Crystal  Space group  Theory  Optimally tuned α$_{SR}$ [%]  Spread of the Wannier function used for tuning [Å²]
KRhSe2  R-3m  an optimally tuned hybrid (PBE-based)  21.6  2.77
AgGeSbSe$_3$  #9  an optimally tuned hybrid (PBE-based)  23.7  4.27
Ga2Al5P5S3  Pmc21  an optimally tuned hybrid (PBE-based)  28.6  2.70
Ag2ZnSiS4  Pc  an optimally tuned hybrid (PBE-based)  30.3  2.05
Rb$_2$Si$_4$O$_9$  #2  an optimally tuned hybrid (PBE-based)  36.9  2.16
InGeS$_3$  #162  an optimally tuned hybrid (PBE-based)  24.2  4.72
Ga$_3$AlN$_4$ (gallium aluminum nitride)  #8  an optimally tuned hybrid (PBE-based)  26.5  1.39
Ba$_2$Sc$_2$O$_5$ (barium scandium oxide)  #55  an optimally tuned hybrid (PBE-based)  24.8  1.54
Y$_3$InN$_4$ (yttrium indium nitride)  #139  an optimally tuned hybrid (PBE-based)  14.7  1.91
wurtzite boron monoarsenide  #186  an optimally tuned hybrid (PBE-based)  22.8  3.17
Ba$_2$SrWO$_6$ (barium strontium tungsten oxide)  #14  an optimally tuned hybrid (PBE-based)  22.8  1.46
VTcN4H4  Pbcm  an optimally tuned hybrid (PBE-based)  7.8  3.67
zinc-blende BeSe  F-43m  an optimally tuned hybrid (PBE-based)  37.3  2.15
MgZnSi2P4  P2221  an optimally tuned hybrid (PBE-based)  25.6  2.88
In4Te7Se3  Pm  an optimally tuned hybrid (PBE-based)  25.7  3.17
AlZn$_2$AsSe$_2$  #36  an optimally tuned hybrid (PBE-based)  33.6  3.06
aluminium arsenate (AlAsO$_4$)  #13  an optimally tuned hybrid (PBE-based)  30.3  0.84
Ba$_2$GeSb$_4$S$_{10}$  #135  an optimally tuned hybrid (PBE-based)  24.5  2.34
Ba(IO$_3$)$_2$·H$_2$O  #2  an optimally tuned hybrid (PBE-based)  42.5  0.79
ZnIn3AsSe4  P1  an optimally tuned hybrid (PBE-based)  30.4  2.65